With PBE, we obtain for rhombohedral InO3Sc [R32] (+2% biaxial strain parallel to (0001)) an electron effective mass of 0.33 m_e. With PBEsol, we obtain for In2Ga2AlP5 [Cm] (+2% biaxial strain in the (010) plane, other dimensions held) an electron effective mass of 0.09 m_e. With AM05, we obtain for orthorhombic BN3ScY [Imm2] an electron effective mass of 0.44 m_e. With PBEsol, we obtain for monoclinic zirconium titanate (ZrTiO4) [P2/c] (+1% biaxial strain parallel to (010)) an electron effective mass of 0.69 m_e. With PBE, we obtain for Ga2AlBAs4 [Pm] an electron effective mass of 0.20 m_e. Calculations on orthorhombic Br3Cs2I3Nb2 [Amm2] with PBE yield an electron effective mass of 1.61 m_e. With r²SCAN+D3(BJ), we obtain for tetragonal barium copper sulfur fluoride (BaCuSF) [P4/nmm] (with the lattice vectors of BaCuSeF) an electron effective mass of 0.47 m_e. Calculations on tetragonal O6SnSr2Ti [P4/mmm] with PBE yield an electron effective mass of 0.68 m_e.